Na$_3$SiH$_7$ in P4/mbm | PET-MAD-S 1.6 (machine-learned potential) | bulk elastic modulus 27 GPa
MgSrS$_2$O$_8$ in R-3 | r2SCAN meta-GGA | bulk elastic modulus 65 GPa
ZnAg$_2$SiS$_2$Te$_2$ in Pm | PET-MAD-S 1.6 (machine-learned potential) | bulk elastic modulus 49 GPa
CoPt2Al5 in I4/mmm | MACE-MPA-0 (machine-learned potential) | bulk elastic modulus 146 GPa
ordered ScSi$_{1.25}$Ge$_{0.75}$ in Cm | DFT (PBEsol) | bulk elastic modulus 96 GPa
HfCo$_7$ intermetallic in P-6m2 | MACE-MPA-0 (machine-learned potential) | bulk elastic modulus 184 GPa
manganese rhodium sulfide MnRh$_2$S$_4$ in Fd-3m | vdW-DF2 | bulk elastic modulus 79 GPa
PtZn$_8$ intermetallic in I4/mmm | PET-OMAD-S (machine-learned potential) | bulk elastic modulus 106 GPa
chromium silver zinc selenide Cr$_4$AgZnSe$_8$ in F-43m | r2SCAN meta-GGA | bulk elastic modulus 75 GPa
Zn$_6$SSe$_2$Te$_3$ in Aem2 | PET-MAD-S 1.6+D3(BJ) (machine-learned potential) | bulk elastic modulus 57 GPa
Al$_3$Cu$_2$NiHfSc$_2$ in Amm2 | PET-OMat-S (machine-learned potential) | bulk elastic modulus 107 GPa
Cd$_2$GeO$_4$ in Pbam | r2SCAN meta-GGA | bulk elastic modulus 174 GPa
iron cobalt silicide Fe$_2$Co$_2$Si in R-3m | r2SCAN meta-GGA | bulk elastic modulus 203 GPa
strontium vanadium oxide SrV$_2$O$_4$ in Cmcm, keeping the CaV$_2$O$_4$ lattice | r2SCAN meta-GGA | bulk elastic modulus 264 GPa
nickel sodium copper oxide NiNa$_2$CuO$_4$ in P2/m | PET-OMat-S (machine-learned potential) | bulk elastic modulus 105 GPa
ordered ScAs$_{0.75}$P$_{0.25}$ in Pm-3m | PET-OMat-S (machine-learned potential) | bulk elastic modulus 85 GPa
MoCd12 in Im-3 | MACE-MPA-0 (machine-learned potential) | bulk elastic modulus 52 GPa
Mg2Be3SSe4 in R3m | PET-OMat-S (machine-learned potential) | bulk elastic modulus 59 GPa
Hg$_4$S$_2$SeTe in P3m1 | Stillinger-Weber (force field) | bulk elastic modulus 55 GPa
RbNiO6I in P312 | LDA+U | bulk elastic modulus 68 GPa
famatinite-type In3GaAs4 in I-42m | r2SCAN meta-GGA | bulk elastic modulus 61 GPa
copper gallium sulfide CuGa$_2$S$_4$ in P-3m1 | r2SCAN+rVV10 | bulk elastic modulus 45 GPa
Hf2MoPb in P4/mmm | MACE-MPA-0 (machine-learned potential) | bulk elastic modulus 104 GPa
ordered Zn$_{0.5}$Hg$_{0.5}$S in P2$_1$/m | rev-vdW-DF2 | bulk elastic modulus 18 GPa
NiCo$_6$Pt intermetallic in P-6m2 | DFT (PBEsol) | bulk elastic modulus 246 GPa
Fr2NiH4 in I4/mmm | DFT (PBEsol) | bulk elastic modulus 13 GPa
hafnium titanium molybdenum oxide HfTiMo$_2$O$_{10}$ in P-1 | MACE-MPA-0 (machine-learned potential) | bulk elastic modulus 45 GPa
Rh$_3$PtAl$_4$ intermetallic in Pmmm | HSE06 hybrid DFT | bulk elastic modulus 213 GPa
strontium boride SrB$_6$ in Pm-3m | r2SCAN+D3(BJ) | bulk elastic modulus 156 GPa
MnRhPt$_6$ intermetallic in I4/mmm | SevenNet-l3i5 (machine-learned potential) | bulk elastic modulus 250 GPa
iron scandium silicide FeSc$_2$Si$_2$ in Immm | DFT (PBEsol) | bulk elastic modulus 136 GPa
calcium mercury oxide Ca$_3$HgO in Pm-3m | r2SCAN meta-GGA | bulk elastic modulus 56 GPa